DFT results

| formula | space group | case | functional | remark | result |
|---|---|---|---|---|---|
| amorphous gallium zinc oxide with an atomic Ga:Zn ratio of 2:1 | - | Zn atom (bonded to 5 O at 1.97 to 2.13 Å), defect-free, quenched sample 7 | r²SCAN with semicore states | such values missed their lab check; a learned potential made the glass | ⁶⁷Zn quadrupole coupling constant (C_Q) 17.5 MHz |
| CCCH(O)O adsorbed on Ir(100) | - | - | RPBE//rev-vdW-DF2 | the same calculation in rev-vdW-DF2 missed its lab check | formation energy relative to CH4(g), H2O(g) and H2(g) 6.58 eV |
| a-La2O3/a-SiO2 interface with a nearby oxygen vacancy | - | 4.9 Å into the amorphous La2O3 from interface 1, at a site bonded to 4 La | TASK | one site in one model; includes a wider rearrangement of the stack; the carrier is trapped on other atoms nearby; not converged with the cell's size; the same calculation in HSE06 missed its lab check | effective correlation energy U_eff at charge state 0 0.52 eV; effective correlation energy U_eff at charge state -1 0.18 eV |
| (Mg, Ge) co-doped layered hexagonal GaN with 16.7% Mg and 16.7% Ge on the cation sites, layers held flat | - | stress-free, one quasi-random Ga32Mg8Ge8N48 cell | r²SCAN+rVV10 | - | mean Bader net atomic charge on gallium 1.70 e; mean Bader net atomic charge on magnesium 1.71 e; mean Bader net atomic charge on germanium 2.09 e; mean Bader net atomic charge on nitrogen -1.77 e |
| AlAs | F-43m | in shear on (110) along [1-10], other stresses relaxed | DFT (r2SCAN) | - | energy increase ΔE relative to the unsheared crystal at 21% shear strain 90.5 meV atom⁻¹; energy increase ΔE relative to the unsheared crystal at 24.5% shear strain 120.9 meV atom⁻¹; energy increase ΔE relative to the unsheared crystal at 28% shear strain 154.9 meV atom⁻¹; energy increase ΔE relative to the unsheared crystal at 31.5% shear strain 192.5 meV atom⁻¹; energy increase ΔE relative to the unsheared crystal at 35% shear strain 233.5 meV atom⁻¹; energy increase ΔE relative to the unsheared crystal at 38.5% shear strain 277.0 meV atom⁻¹ |
| interstitial P beneath the mixed Si/Ti-terminated (131) surface of C54 TiSi2 | - | axes a < b < c, 1.4 P atoms/nm², most stable site up to 2.15 Å deep | rev-vdW-DF2 | a host atom moved far off its site; metastable, as a structure with a displaced host atom lies over 1 eV lower | maximum displacement of the host atoms 1.45 Å; energy penalty for host lattice deformation 3.37 eV |
| monoclinic HfO2 (-111) slab, initially bare and then modified by exchanging O for 2 F (3.1 per nm²) | - | recoil ejection of Hf from the surface, kick along the outward normal to the Hf atom, which has 4 Hf-O and 3 Hf-F bonds to the surface and lies 1.78 Å below the highest atom, 1.31 nm² cell at 0 K, one trajectory after a recoil of 23.71 eV | r²SCAN molecular dynamics | - | polar angle of the HfF2O flight direction upon escape from the surface 60 degrees; E_trans,∥(HfF2O) on clearing the surface 1.89 eV; kinetic energy of the HfF2O group about its centre of mass as it comes free 3.98 eV; instantaneous kinetic energy of the substrate atoms as the HfF2O breaks clear 3.52 eV; largest slab-atom displacement at the moment the ejected HfF2O comes clear 1.06 Å |
| zinc-blende GaAs | F-43m | As on Ga's site next to Mg on Ga's site, charge +1, atom: Mg with 4 As at 2.52 to 2.59 Å, part of the defect | r²SCAN ΔSCF | such values missed their lab check, which had only other elements; one k-point can split like atoms by about 0.3 eV; the frozen core may make Mg's shifts 10 to 20% too large | ΔE_B(Mg 2p) relative to Mg_Ga (q = -1) 0.54 eV; initial-state contribution to the Mg 2p core-level shift relative to substitutional Mg on the Ga site in charge state -1 0.54 eV; core-hole screening contribution to the Mg 2p binding-energy shift with respect to substitutional Mg_Ga with charge -1 0.00 eV |
| WS2 | - | W primary knock-on atom (PKA), 2H polytype, bonded to 6 S, 150-atom cell at 0 K, at r2SCAN+rVV10's lattice, kicked along [1 -0.71 -0.29 -0.73], 24° from pointing at a bonded neighbour, on a line that passes 1.0 Å from the S atom 2.2 Å ahead, one trajectory after a recoil of 18.8 eV | RPBE on r²SCAN geometries | not checked against measurements | stored energy of the relaxed damage 9.42 eV |
| α-cristobalite SiO2(101) with 4.9 single silanols per nm² | - | band of the bend of CH bonded to two C and Ru (the 7th highest in wavenumber of 8 such; one mode per cell) at the reacting site after the step Ru(chd)(CO)3 → Ru(chd)(CO)2* + CO (chd = 1,3-cyclohexadiene), 1.6 nm² cell | DFT-PBEsol | such values missed their lab check in r2SCAN+rVV10; the product may have lower forms | harmonic vibrational frequency 893 cm⁻¹ |
| monoclinic (P21/c) Hf0.5Zr0.5O2 with Ge on 3.12% of the cation sites and Ce on 3.12% of the cation sites | - | stress-free, one quasi-random Hf15Zr15GeCeO64 cell | HSE06 on r²SCAN+rVV10 geometries | not checked against measurements | energy relative to the polar orthorhombic Pca2_1 phase -58.2 meV per formula unit |
| product complex of the gas-phase protolysis Hf(N(CH3)2)3Cp + HCl → Hf(N(CH3)2)2CpCl + HN(CH3)2 | - | singlet | PBE0-D3(BJ)//ωB97X-D3(BJ) | not checked against measurements | ΔH(298 K) relative to separated reactants -151.2 kJ/mol |